We ran PBEsol on titanium cobalt rhodium silicide (TiCoRhSi) in Cmmm and found that its density of states within about 0.4 eV of the Fermi level is 0.657 states/eV per atom. We ran r2SCAN on lead cadmium sulfide (Pb3Cd2S5) in I4/mmm and found that its volume is 24.3 Å³ per atom. When CoGeRu3Si2Zr2 in Amm2 is calculated with HSE06, the density of states within about 0.2 eV of the Fermi level is 0.342 states/eV per atom. We ran HSE06 on In5K7O16Sb4 in P2 and found that its calculated band gap is 1.15 eV.